{"compound": "β-LiAl", "method": "r²SCAN", "bulk modulus K [GPa]": 50}